First-principles data

Compound; Space group; System; Theory; Remark; Result; lab value
cubic intermetallic MnPd7; Fm-3m, cubic; -; r²SCAN; -; "maximum local magnetic moment 4.27 μB; net magnetization 0.63 T; absolute spin polarisation at the Fermi level 56 %; energy advantage of parallel spin alignment over the best alternative arrangement 24 meV per magnetic atom"; -
tetragonal intermetallic Tb2Au2In; P4/mbm, tetragonal; -; r²SCAN+rVV10; 4f moments left out; net magnetization 0.00 Bohr magnetons per atom; -
monoclinic K4As2Se5; P21/c, monoclinic; -; r²SCAN; -; average volume per atom 32.9 A^3/atom; -
La2Ru; R-3m; no spin; r²SCAN; -; "density 6.73 g/cm^3; cohesive energy Ec 4.98 eV atom⁻¹; DOS at the Fermi level 0.489 per eV per atom"; -
orthorhombic BiSbSe3; Pnma, orthorhombic; -; HSE06+D3; -; "computed Eg (direct) 1.27 eV; computed electronic band gap Eg with SOC included 0.86 eV; density 7.25 g/cm^3; decomposition energy (negative if stable) -2 meV atom⁻¹"; -
cubic Gd3Ga5O12 (gadolinium gallium garnet); Ia-3d, cubic; ion: Cu, by: interstitial, directions: 1; a search for hops corrected in HSE06 (with a learned potential, which alone relaxed some or all structures); -; HSE06 migration barrier of interstitial Cu along the lowest-energy path 0.221 eV; -
SrPdTl2; Cmcm; (112) surface; r²SCAN; -; surface energy 0.60 J/m²; -
CaAl2Si2-type BaCd2As2; -; -; r²SCAN; -; minimum anti-site pair energy 3.10 eV; -
monoclinic ScNbO4 (scandium niobate); C2/c, monoclinic; -; r²SCAN; -; static relative permittivity 28.4; -
orthorhombic Sc2TeSe2; Immm, orthorhombic; -; the study of doping limits (r²SCAN+rVV10, against HSE06's band edges); -; "EC − EF at the n-type doping limit -0.41 eV; p-type doping limit relative to the valence band maximum 0.15 eV"; -
monoclinic Ag24RuP7Te32; Cm, monoclinic; -; r²SCAN+rVV10; -; "density 6.23 g/cm^3; decomposition energy (negative if stable) 129 meV atom⁻¹; cohesive energy Ec 2.89 eV atom⁻¹; DOS at the Fermi level 0.00 per eV per atom"; -
hexagonal Sr3GaN3 (strontium gallium nitride); P63/m, hexagonal; -; r²SCAN+rVV10; -; "density 4.70 g/cm^3; decomposition energy (negative if stable) -27 meV atom⁻¹; cohesive energy Ec 4.18 eV atom⁻¹"; density 4.616 g/cm³ (hexagonal, 235 K, X-ray density)
orthorhombic SrTh3As4 (strontium thorium arsenide); Pmmm, orthorhombic; (102) surface; r²SCAN+rVV10; -; surface energy 0.92 J/m²; -
trigonal AlGeTe3; P-31m, trigonal; neutral Te vacancy, Te-rich limit; r²SCAN+rVV10; -; defect formation enthalpy ΔHf 1.13 eV; -
rhombohedral Ta2Cr2C3 (tantalum chromium carbide); R-3m, rhombohedral; (10-17) surface; r²SCAN; on (10−17), O next to Ta, H to C and Ta; "energy barrier for H2O dissociation from the molecularly adsorbed state (r²SCAN) 0.57 eV; r2SCAN TS energy for H2O dissociation relative to the gas-phase molecule and clean surface -0.191 eV"; -
Ga2TeSe2; Cc; (010) surface; r²SCAN+rVV10; -; ionisation energy 4.99 eV; -